- zinc-blende GaP [F-43m], Ru on Ga's site, charge -1, spin 1, about C3v symmetry, nucleus: Ru with 4 P at 2.27 to 2.32 Å, part of the defect and with the most spin: DD-PBE0 on HSE06 geometries (remark: not checked against measurements; the ground state is unsure) e²Qq/h for ¹⁰¹Ru 179 MHz
- Cl at an interstitial site in amorphous Ga-Zn oxide (Ga:Zn = 2:1 at. ratio), charge -1, as a chloride ion, with Cl bonded to Zn at 2.25 Å, Ga at 2.55 Å: DFT (r2SCAN) (remark: a learned potential made the glass) ω_max of the defect (harmonic, host fixed) 291 cm^-1, Bader charge of that Cl -0.67 e
- (110) MgF₂ surface, reaction Mg(acnac)* + F* → Mg vacancy + MgF(acnac)(g) (acnac = 4-iminopent-2-en-2-olate) at a top Mg atom (originally bonded to 5 F), 1.58 nm² surface cell: rev-vdW-DF2//r2SCAN+rVV10 (remark: not checked against measurements) etch product desorption energy 4.92 eV
- InAlP₂ [P4̄m2], point defect Gd_In, μi = μi(pure element) for every species: hybrid DFT (HSE06) (remark: the guest's 4f shell is frozen; not checked against measurements) midgap formation energy -1.03 eV, equilibrium charge state for a mid-gap Fermi level 0.00 e, formation energy at the VBM for charge state 0 -1.03 eV
- hydrolysis of the Ge-Ge bond in GeH₂(GeH₃)-GeH₃ (a cluster model of germanium) in aqueous solution, +4 explicit H2O, pure H2O, direct, no adduct: LC-ωPBE-D3(BJ)/SMD//B3LYP-D4 (remark: this method missed its lab check; ωB97M-V's barriers for Ge and SiGe are far above those from measured etch rates) maximum Gibbs energy rise from the reactants or any minimum to a later transition state at 25 °C 181.0 kJ mol⁻¹, common logarithm of the transition-state theory (TST) rate per bond per second in pure water at 25 °C -18.9
- amorphous In-Ga-Zn oxide (In:Ga:Zn = 3:2:1), Ga atom (bonded to 4 O; 3.40 Å from the defect) at interstitial H (charge -1; as H on metal; nearest metals Ga at 1.6 Å, Zn at 1.8 Å, Ga at 2.9 Å, Ga at 3.2 Å and In at 3.4 Å): HSE06 on r2SCAN geometries (remark: such values missed their lab check; a learned potential made the glass; usually not the lowest form at this charge) ⁷¹Ga quadrupole coupling C_Q (eQV_zz/h) 26.2 MHz
- Ta [Im3̄m], one bromine atom captured by a single vacancy, Br coordinated by 11 Ta, vacancy formation energy included, Br from HBr releasing H₂: PBEsol on rescaled r2SCAN geometries (remark: not checked against measurements) dissolution energy neglecting zero-point vibrations 2.39 eV, solution energy including r2SCAN zero-point energy 2.37 eV
- surface reaction Si₃H₈_ad → SiH₃SiHSiH₃_ad + H_ad on Si-terminated Mo₃Si(110) in the presence of 17.0 coadsorbed O per nm², surface cell area 1.35 nm²: harmonic transition-state theory on RPBE//rev-vdW-DF2 (remark: the layer has a lower arrangement that the search missed; the saddle has no imaginary mode on a rigid slab; the surface itself rearranges; counts from the reactant's rearranged layer; the top may be too high, as its layer is in a higher form than the reactant's; the search may have missed a lower arrangement of the layer; may include a further rebuilding of the surface; may be too fast, as any rise to the separated fragments isn't counted) log10(reaction probability per collision from the gas) at 300 °C, site blocking by the layer ignored -24.5
- clean GaAs(110), Cl atom (bonded to Ga of the surface) of reacted SiHCl3 (split into Cl2HSi (on As) and Cl (on Ga)), 0.74 nm⁻² coverage: HSE06 ΔSCF on r2SCAN+rVV10 geometries (remark: not checked against measurements; other products may be lower) Cl 2p3/2 binding energy shift relative to Cl bonded to Si in gas-phase SiHCl₃ -3.78 eV
- gaseous iPr-fmd, name: the neutral radical of the N,N'-diisopropylformamidinato ligand: G0W0@ωB97X-D3(BJ)//ωB97X-D3(BJ) (remark: not checked against measurements) binding energy of occupied level 7 counted down from the HOMO, degenerate levels counted once 12.2 eV, binding energy of occupied level 8 counted down from the HOMO, degenerate levels counted once 12.4 eV, binding energy of occupied level 9 counted down from the HOMO, degenerate levels counted once 12.8 eV, binding energy of occupied level 10 counted down from the HOMO, degenerate levels counted once 13.3 eV, binding energy of occupied level 11 counted down from the HOMO, degenerate levels counted once 13.7 eV, binding energy of occupied level 12 counted down from the HOMO, degenerate levels counted once 13.9 eV
- gas-phase oxidative addition NbHCp2 + NH3 → NbH2(NH2)Cp2: r2SCAN-D4//ωB97X-D3(BJ) (remark: the same calculation in ωB97M-V missed its lab check on activation energies) ΔH‡ (298 K, triplet path, vs. separated reactants) 170.9 kJ mol⁻¹
- Al₂O₃ (amorphous, 7.2 surface OH per nm²), Hf atom (bonded to 4 O, and to 3 O of the surface) of intact adsorbed Hf(OEt)4, 0.45 nm⁻² coverage: r2SCAN on r2SCAN+rVV10 geometries (remark: one small patch, and a learned potential made the glass; the surface is metastable, as it has a lower form; a bond of the surface opens) ground-state q_Bader(Hf) 2.63 e, Hf Bader charge (core-hole state, incl. hole charge) 2.75 e, Bader electrons gained by the adsorbate upon core-hole creation (overestimates the charge transfer) 0.23
- Pd(111)/w-Ga₀.₆₇Sc₀.₃₃N(0001)/Pd(111) capacitor in short circuit, 8-cation-layer monodomain film, zigzag-chain ordering of the minority cation, abrupt interfaces, face-centered cubic palladium strained to match: PBEsol on r2SCAN+rVV10 geometries (remark: not checked against measurements) electric field in the film perpendicular to the interfaces (positive in the polarisation direction) -0.8 MV/cm
- amorphous InGaZnO_x (In/Ga/Zn molar ratio 1/4/1), O atom (bonded to 2 Ga and 1 Zn; 3.42 Å from the defect) at an O vacancy (charge +2; the missing O was bonded to 1 In, 2 Ga and 1 Zn; nearest metals Ga at 1.9 Å, Zn at 2.2 Å, In at 2.3 Å, Ga at 2.4 Å and Ga at 3.5 Å): LAK on r2SCAN geometries (remark: such values missed their lab check; a learned potential made the glass; includes a lasting rearrangement of the glass) ¹⁷O quadrupole coupling constant (C_Q) 3.58 MHz
- O vacancy decorated with 2 H atoms near the amorphous La₂O₃/amorphous SiO₂ interface, distance from interface 1 into the amorphous SiO₂: 6.0 Å: HISS (remark: one site in one model; a metastable level in HSE06; the passivant doesn't stay bonded at the defect; the defect moves or rebonds away from this site; includes a wider rearrangement of the stack; its rebonding leaves an atom further out short of a bond; an unsure charge correction; the same calculation in HSE06 missed its lab check) E(+4/+3) − EV, with EV of amorphous La₂O₃ 1.61 eV
- fluorinated monoclinic ZrO2(001), with 7.5 bridging F per nm², etch step *ZrF2 + *O + HF(g) + H2O(g) → *ZrF2-F + *O-H + H2O(g) (HF splitting its H-F bond over ZrF2 and O, with H2O as the proton's relay), 1.07 nm² cell: RPBE//r2SCAN+rVV10 (remark: not checked against measurements) combined adsorption energy E_ads of both molecules in the pre-reaction complex (negative if favourable) -1.00 eV, reaction energy ΔEr (free reactants → free products) -0.87 eV, ΔE_rxn from isolated reactants to adsorbed products (before desorption) -1.21 eV, E_des of the gaseous product 0.34 eV
- GaN (0001̄) face covered with adsorbed hydrogen, neutral Y atom on Ga's site, three-quarters of the surface atoms H-terminated, A = 1.05 nm² per cell: r2SCAN+rVV10 (remark: includes a rearrangement of the surface) atoms-in-molecules charge of Y, fourth atomic layer 2.00 e
- HfB₂ [P6/mmm], O at a vacancy trap on the Hf sublattice: DFT (r2SCAN) (remark: not checked against measurements) log₁₀ cv for 50% O trapping at 100 °C (cv in vacancies per host atom) -25.1, log₁₀ cv for 50% O trapping at 400 °C (cv in vacancies per host atom) -14.5, log₁₀ cv for 50% O trapping at 800 °C (cv in vacancies per host atom) -9.6
- amorphous InGaZnO_x (In/Ga/Zn molar ratio 3/1/1), In atom (bonded to 5 O; 2.85 Å from the defect) at interstitial H (charge -1; as a hydroxyl; nearest metals In at 2.6 Å, Zn at 2.8 Å, In at 2.8 Å, In at 2.9 Å and In at 3.0 Å): DFT (r2SCAN) (remark: not checked against measurements; a learned potential made the glass; it may ionize in a larger cell; metals trap two of the electrons, and in HSE06 such forms are almost never as stable as charge +1; includes a lasting rearrangement of the glass; without the cell's charged background, about 0.2 eV higher per unit of positive charge; with the core hole its sign may differ) In 1s BE shift (initial state only) vs. mean In BE of the defect-free film -0.29 eV, initial-state In 1s core-level binding energy shift relative to the same atom in the defect-free structure 0.15 eV
- Mo₂C [Pbcn], Naᵢ migration, b > c > a: DFT (r2SCAN) q_Bader(Na) at the transition state 0.70 e, magnetic moment of Na at the transition state 0 μB, saddle-point relaxation volume 15.7 Å3, shortest Na-Mo interatomic distance at the saddle point 2.24 angstrom, shortest Na-C interatomic distance at the saddle point 2.46 angstrom
- 3C-SiC, point defect Fe_Si, 3C polytype, charge +1, spin 1/2, about D2d symmetry, nucleus: Si with 4 C at 1.88 to 1.91 Å, 3.1 Å from the atom with the most spin, mean of 8 alike: PBEsol on HSE06 geometries (remark: the ground state is unsure; may be spin-contaminated; not a gapped ground state in this method) spin density integrated over the atom's Voronoi cell 0.005 electrons
- gaseous CCl2Br, name: bromodichloromethyl radical: binary-encounter-Bethe (BEB) theory on G0W0 levels//ωB97X-D3(BJ) (remark: not checked against measurements) total cross section for ionization by electron impact at 70 eV 12.7 Å², total cross section for ionization by electron impact at 100 eV 12.1 Å², total cross section for ionization by electron impact at 200 eV 9.30 Å², total cross section for ionization by electron impact at 500 eV 5.29 Å², total cross section for ionization by electron impact at 1000 eV 3.17 Å²
- a bilayer of SnSSe (S-Sn-Se from the bottom) on GaSe with its upper layer shifted 5/12 of the cell's long diagonal from AbbA AcB stacking, sites lettered from the bottom, anions in capitals, strained to a common lattice, AbbA BaC is at 1/3: r2SCAN+rVV10 (remark: not checked against measurements) stacking energy relative to AbbA BaC 8.83 meV per unit cell, interlayer spacing d (between the facing atomic planes) 3.233 angstrom, out-of-plane potential difference (top minus bottom, in vacuum) 225.7 mV
- O vacancy with added 2 F near the interface of amorphous Al2O3 on SnO(001), distance from interface 1 into the amorphous Al₂O₃: 1.1 Å: r2SCAN+rVV10 (remark: one site in one model; not checked against measurements) binding energy (positive if bound) relative to 2 separate atoms of interstitial F 5.2 Å into the amorphous Al2O3 (Fermi level at the VBM of SnO) 5.18 eV, binding energy (positive if bound) relative to 2 separate atoms of interstitial F 5.2 Å into the amorphous Al2O3 (Fermi level at mid-gap of SnO) 5.18 eV, binding energy (positive if bound) relative to 2 separate atoms of interstitial F 5.2 Å into the amorphous Al2O3 (Fermi level at the CBM of SnO) 5.18 eV
- YPtGe2 [Immm], r2SCAN structure, axes a < b < c: DFT (PBEsol) ballistic conductance per unit area across the (111) plane 0.338 ×10¹⁵ S/m²
- gas-phase ligand-exchange reaction WO₂Cl₂ + SiF₄ → WO₂ClF + SiClF₃: PW6B95-D3(BJ)//ωB97X-D3(BJ) (remark: not checked against measurements) singlet TS enthalpy relative to isolated reactants (T = 298 K) 98.5 kJ mol⁻¹
- SiO₂(101) surface (α-cristobalite) bearing 4.9 OH/nm² as single silanols, reaction O-Ni(iPr-amd)* + H2S → O-Ni(SH)* + HiPr-amd (co-reactant's ligand exchange; following O-H* + Ni(iPr-amd)2 → O-Ni(iPr-amd)* + HiPr-amd; the grafted Ni is bonded to one O and one OH of the surface; iPr-amd = N,N'-diisopropylacetamidinato), 1.63 nm² surface cell: RPBE//r2SCAN+rVV10 (remark: not checked against measurements; the reference surface isn't in its lowest form; the reference surface relaxed to a lower form) adsorption energy prior to reaction, negative for binding -0.37 eV, net reaction energy including product desorption, from separated reactants to separated products -0.66 eV, energy of reaction from isolated reactants to adsorbed products, before any product desorbs -0.48 eV, ΔE_des of the gaseous product -0.18 eV
- CO adsorbed on Al/Ru-terminated RuAl(110), surface cell area 1.01 nm²: optB88-vdW//rev-vdW-DF2 (remark: not checked against measurements) integral adsorption energy per adsorbate at 1.0 nm⁻² (negative if bound) -2.20 eV, integral adsorption energy per adsorbate at 3.9 nm⁻² (negative if bound) -2.25 eV, integral adsorption energy per adsorbate at 5.9 nm⁻² (negative if bound) -2.25 eV, integral adsorption energy per adsorbate at 7.9 nm⁻² (negative if bound) -2.22 eV, integral adsorption energy per adsorbate at 8.9 nm⁻² (negative if bound) -2.08 eV, integral adsorption energy per adsorbate at 9.9 nm⁻² (negative if bound) -1.96 eV
- clean cobalt (0001) surface, ordered monolayer of the thiol C11H25NS (R-SH → RS* + ½ H2, R = 11-aminoundecyl), 3.81 molecules/nm², 1 per cell: r2SCAN+rVV10 on rev-vdW-DF2 geometries (remark: not checked against measurements) ΔE_rxn per molecule (vs uncoated surface + gas, negative if favourable) -2.71 eV, work function Φ of the uncoated substrate 5.12 eV
- gas-phase ligand-exchange intermediate (reactants MoH(O)₂Br + BH₃, products MoH₂(O)₂ + BH₂Br), singlet state, old and new bonds both present: PW6B95-D3(BJ)//ωB97X-D3(BJ) (remark: not checked against measurements) ΔH_298 with respect to the isolated reactants -87.6 kJ mol⁻¹
- reaction Ti(N(CH3)2)2Cl2* → Ti(N(CH3)2)2Cl* + Cl* on Si-terminated C54-TiSi2(111) precovered with 8.8 Si per nm², surface cell area 1.36 nm²: harmonic transition-state theory on optB88-vdW//rev-vdW-DF2 (remark: the same calculation in rev-vdW-DF2 missed its lab check on clean surfaces' barriers; DFT didn't follow the whole path; may be too fast, as any rise to the separated fragments isn't counted) log10 of the forward rate constant in s⁻¹ at 200 °C 8.8, log10 of the forward rate constant in s⁻¹ at 300 °C 9.7, log10 of the forward rate constant in s⁻¹ at 400 °C 10.3, log10 of the fraction of gas-phase collisions with the surface that lead to reaction at 300 °C -1.8
- interstitial O₂ in amorphous In-Zn-O (In:Zn = 1:2): HSE06 (relaxed in HSE06) (remark: a learned potential made the glass; not checked against measurements, and a related check on crystals missed) standard deviation of the transition level ε(0/-2) over void-adjacent sites 0.21 eV, standard deviation of the transition level ε(0/-1) over void-adjacent sites 0.36 eV